First-principles data

1. LaRhGa(10-10) (P-62m), 12.3 Å thick: MS-PBEl density of states N(E) averaged over approximately EF ± 0.2 eV 0.730 states/eV per atom
2. stannite-type Cu2HgSiTe4, nickel substitutional on copper, substitution level 1/10: DFT (r2SCAN) a-axis length 6.138 angstrom, length of lattice vector c 11.83 angstrom, average bond length at the dopant site (4 nearest neighbors) 2.478 angstrom, atomic volume change ΔΩ/Ω0 -0.518 %
3. Sc6MoO12 (R-3), tin substitutional on scandium, substitution level 1/18: DFT (r2SCAN) substitution energy 5.75 eV
4. Fe11Si (Cmmm): MACE-MPA-0 (machine-learned potential) (remark: without LO-TO splitting) highest optical phonon frequency at Γ 303 cm^-1
5. MnRuFeGa (R3m), silicon substitutional on gallium, substitution level 1/8: DFT-PBEsol density of states N(E) averaged over approximately EF ± 0.4 eV 0.621 states/eV per atom, cell spin magnetic moment 0.031 Bohr magnetons, max. atomic spin moment ms 2.564 Bohr magnetons
6. FeCo2Ni2(11-20) (R3m), 3.7 Å thick: DFT-PBEsol work function φ 4.53 eV
7. InGa3P3Sb (Pmm2), arsenic substitutional on antimony, substitution level 1/4: DFT-PBEsol density of states N(E) averaged over approximately EF ± 0.4 eV 0.030 states/eV per atom
8. InAl2BN4 (P-42m), neutral aluminum vacancy, 64-atom host supercell: DFT-PBEsol cell spin magnetic moment 3 Bohr magnetons, max. atomic spin moment ms 0.345 Bohr magnetons
9. InAlSe3, neutral selenium vacancy (next to 3 Al) in a sheet, 45-atom host supercell: hybrid DFT (HSE06) thickness t measured between outermost atomic centres 6.469 angstrom, average outward displacement of the defect's nearest neighbors -0.144 angstrom, maximum host-atom displacement Δr_max 0.165 angstrom
10. TaSn2S4Se2 (C2/m), sheet, 1 layer: r2SCAN+D3(BJ) formation energy -0.62 eV/atom
11. Pd3CuGa2(010) (Ibam), 19.7 Å thick: DFT (r2SCAN) computed band gap 0.00 eV
12. Mg8Pt2Ni(110) (C2/m), 4.3 Å thick: SOGGA work function φ 3.01 eV